Computed values

Task: estimate the r²SCAN + SOC result for Fe3Al4 (space group #139).
Answer: MAE per unit volume -0.35 MJ/m³ and magnetocrystalline energy -0.098 meV per magnetic atom

Task: estimate the DFT (r2SCAN) result for the 197Au nuclear gamma resonance (NGR) spectrum of Ca4Au2N (space group #139).
Answer: nuclear quadrupole splitting of Au 0.81 mm/s, Vzz at the Au nucleus 7.68 ×10²¹ V/m² and η of the EFG at Au 0.00

Q: What does DFT (r2SCAN) give for the 193Ir nuclear gamma resonance (NGR) spectrum of Mg5Rh4Ir (space group #123)?
A: The nuclear quadrupole splitting of Ir is 0.12 mm/s, the Vzz at the Ir nucleus is 0.76 ×10²¹ V/m² and the η of the EFG at Ir is 0.00.

Q: What does r²SCAN+rVV10 give for the hexagonal AuSn(10-11)/cubic Nb(100) interface (remark: the work of separation and contact potential missed their lab checks)?
A: The Φ(AuSn) − Φ(Nb) is 0.69 eV.

Q: What does r²SCAN with HSE06 band edges give for H_i in Ba2TiSnO6 (space group #225) (in the growth that favours it most) (remark: further charges may be stable)?
A: The formation energy for EF in the middle of the band gap is 0.79 eV.

Q: What does DFT (r2SCAN) give for Sr5Ga2N4 (space group Cmce)?
A: The shortest Ga–N bond length is 1.94 Å and the shortest Sr–N bond length is 2.56 Å.

Q: What does r²SCAN + SOC give for mobile holes (h⁺) in BaP2 (space group #14) (remark: The undoped crystal's own electrons and holes change the coefficient by 10 μV/K or more up to 10¹⁸ per cm³ at 600 K and up to 10¹⁹ at 900 K, and the second set's often at heavier doping and lower temperature too. Those values hang on the gap, and on giving electrons and holes the same relaxation time. r2SCAN usually makes a gap too narrow. HSE06 gives these bands a gap of 1.12 eV)?
A: The S at carrier concentration 1e+18 cm⁻³ and T = 900 K is 8 uV/K.

Task: estimate the r²SCAN + SOC result for Mn5Rh (space group #38).
Answer: Rh orbital moment for magnetization along the c axis 0.013 Bohr magnetons and orbital magnetic moment of rhodium with spins along the b axis 0.013 Bohr magnetons